With PBEsol ΔSCF on HSE06 geometries, we obtain for an O atom (bonded to 1 Si at 1.60 Å and 1 Ga at 1.79 Å with an angle of 108°; 2.8 Å into the amorphous SiO2 from the interface at the N face (000-1) of GaN) in a stack of polar-oriented GaN with SiO2 overlayers (remark: atoms' shifts narrowly missed their lab check; one small model of the interface) an O 1s BE shift (reference: mean peak position inside the amorphous SiO2 film) of -1.51 eV, an initial-state component of the oxygen 1s chemical shift from the mean peak position inside the amorphous SiO2 of -0.73 eV and a final-state term of ΔEB(O 1s) relative to the mean line inside the a-SiO2 of -0.78 eV.